DFT results

rhombohedral ScGe₃O₆H₃ (R3m), pressurized to 3 GPa | GLLB-SC | direction-averaged hole mass m_h (harmonic mean): 3.745 m0
Zr2NbSi2 (P4/mbm), -2.4% uniaxial strain along [110] | MACE-MPA-0 (machine-learned potential) | ΔE vs. the undeformed cell: 7.980 meV per atom | σ_uniaxial (tensile > 0): -6.004 GPa